Computed values

r²SCAN run on monoclinic In3PAsSb (Pm), uniaxial [100] strain of -3.6%, laterally clamped finished: strong-absorption edge at α = 10 × 10⁴ cm⁻¹ = 1.853 eV, reflectivity at 589 nm = 37.65 %, real part of the complex refractive index at 589 nm = 3.992, real part of the complex refractive index at 193 nm = 1.098, extinction coefficient at 193 nm = 2.423
GGA-PBEsol run on trigonal ordered Sn0.5Ge0.5C5 (P3m1) finished: average DOS within approximately ±0.4 eV of the Fermi level = 0.135 states/eV per atom